Calculated properties

crystal & case & functional & remark & result \\
\hline
(3-aminopropyl)triethoxysilane adsorbed on amorphous Si3N4 with 4.3 NH2 and 4.3 NH per nm² & molecular adsorption, coverage 0.43 nm⁻² & r²SCAN+rVV10 & not checked against measurements; one small patch, and a learned potential made the glass; the surface is metastable, as it has a lower form; a bond of the surface opens & adsorption energy, defined as E(adsorbate/surface) − E(surface) − E(free adsorbate) -1.27 eV \\
SiCl₄ on clean Si₀.₅Ge₀.₅(100)-p(2×2) with buckled dimers & molecular adsorption, coverage 0.82 nm⁻² & ωB97M-V//r²SCAN+rVV10 & the same calculation in r2SCAN+rVV10 missed its lab check; one random arrangement of the alloy; at best metastable, as a reacted form is lower in r2SCAN+rVV10 & adsorption energy, defined as E(adsorbate/surface) − E(surface) − E(free adsorbate) -0.58 eV \\
PCl₃ adsorbed on H-terminated Si(111), with one H on each top Si atom & molecular adsorption, coverage 0.87 nm⁻² & HSE06-D3//r²SCAN+rVV10 & not checked against measurements & adsorption energy, defined as E(adsorbate/surface) − E(surface) − E(free adsorbate) -0.50 eV \\
MoCl₄ on Mo(110) with 6.2 preadsorbed O atoms per nm² & surface cell area 1.12 nm² & optB88-vdW//rev-vdW-DF2 & the same calculation in rev-vdW-DF2 missed its lab check on clean surfaces; the layer rearranges into a higher form than its reference, and a lower one may exist; it may split as it lands & energy of adsorption (negative = exothermic) -4.54 eV \\
CH₄ on Al/Ir-terminated IrAl(110) & - & rev-vdW-DF2 & this method missed its lab check & energy of adsorption (negative = exothermic) -0.12 eV \\
H₂S on a fluorinated rutile TiO₂(110) slab with 5.2 terminal and 5.2 bridging F per square nanometre & molecular adsorption, coverage 0.87 nm⁻² & HSE06-D3//r²SCAN+rVV10 & not checked against measurements; the gap nearly closes, so it's sensitive to the cell and method; depends on the slab's thickness; the surface is metastable, as it has a lower form & adsorption energy, defined as E(adsorbate/surface) − E(surface) − E(free adsorbate) -0.27 eV \\
butanal adsorbed on amorphous Al2O3 with 7.2 OH per nm² & molecular adsorption, coverage 0.90 nm⁻² & HSE06-D3//r²SCAN+rVV10 & not checked against measurements; one small patch, and a learned potential made the glass; the surface is metastable, as it has a lower form & adsorption energy, defined as E(adsorbate/surface) − E(surface) − E(free adsorbate) -1.15 eV \\
dicobalt hexacarbonyl tert-butylacetylene adsorbed on dried amorphous SiO2, with strained, exposed Si and 1.4 free OH per nm² & molecular adsorption, coverage 0.69 nm⁻² & HSE06-D3//r²SCAN+rVV10 & the same calculation in r2SCAN+rVV10 missed its lab check; one small patch, and a learned potential made the glass; the surface is metastable, as it has a lower form & adsorption energy, defined as E(adsorbate/surface) − E(surface) − E(free adsorbate) -0.92 eV \\
atomic H adsorbed on 4H-SiC(0001), with one H on each top Si atom & θ = 1.02 nm⁻² & HSE06-D3//r²SCAN+rVV10 & not checked against measurements; at best metastable, as a reacted form is lower in r2SCAN+rVV10; a bond of the surface opens & adsorption energy, defined as E(adsorbate/surface) − E(surface) − E(free adsorbate) 0.05 eV; energy of adsorption from half an isolated H₂ molecule 2.31 eV \\
HfCp2Me2 adsorbed on bare TiN(100) & molecular adsorption, coverage 0.86 nm⁻² & vdW-DF2 & the same calculation in r2SCAN+rVV10 missed its lab check & adsorption energy, defined as E(adsorbate/surface) − E(surface) − E(free adsorbate) -0.67 eV \\
atomic Cl adsorbed on Si-terminated C54-TiSi2(111) precovered with 10.3 Cl per nm² & surface cell area 1.36 nm² & RPBE//rev-vdW-DF2 & the same calculation in rev-vdW-DF2 missed its lab check on clean surfaces; the surface itself rearranges; the layer rearranges into a lower form than its reference; the layer has a lower arrangement that the search missed; may include a further rebuilding of the surface & energy of adsorption (negative = exothermic) -2.12 eV; change in adsorption energy relative to the clean surface (positive = weaker binding) 0.74 eV \\
(benzene)(1,3-cyclohexadiene)ruthenium adsorbed on W(110), with half a layer of O in threefold hollows (2×1) & coverage 0.88 per nm², intact & r²SCAN+rVV10 & not checked against measurements; at best metastable, as a reacted form is lower in r2SCAN+rVV10 & adsorption energy, defined as E(adsorbate/surface) − E(surface) − E(free adsorbate) -0.89 eV \\
adsorbed COS on clean NiAl(110) & molecular adsorption, coverage 1.08 nm⁻² & rev-vdW-DF2 & the same calculation in r2SCAN+rVV10 missed its lab check; at best metastable, as a reacted form is lower in r2SCAN+rVV10 & adsorption energy, defined as E(adsorbate/surface) − E(surface) − E(free adsorbate) -1.05 eV \\
HBr adsorbed on amorphous HfO₂ (F: 6.7 nm⁻²) & molecular adsorption, coverage 0.84 nm⁻² & rev-vdW-DF2//r²SCAN+rVV10 & not checked against measurements; one small patch, and a learned potential made the glass; the surface is metastable, as it has a lower form; at best metastable, as a reacted form is lower in r2SCAN+rVV10; a bond of the surface opens & adsorption energy, defined as E(adsorbate/surface) − E(surface) − E(free adsorbate) -0.50 eV \\
atomic O adsorbed on GaN(0001), with three F for every four top Ga atoms & θ = 0.95 nm⁻² & rev-vdW-DF2//r²SCAN+rVV10 & not checked against measurements; the slab has an unscreened polarization field; a bond of the surface opens & adsorption energy, defined as E(adsorbate/surface) − E(surface) − E(free adsorbate) -2.99 eV; energy of adsorption from half an isolated O₂ molecule 0.09 eV \\
ScCp3 adsorbed on bare Cu(111) & molecular adsorption, coverage 1.14 nm⁻² & rev-vdW-DF2 & the same calculation in r2SCAN+rVV10 missed its lab check; partly dissociated, with a bond stretched by over 18% & adsorption energy, defined as E(adsorbate/surface) − E(surface) − E(free adsorbate) -0.89 eV \\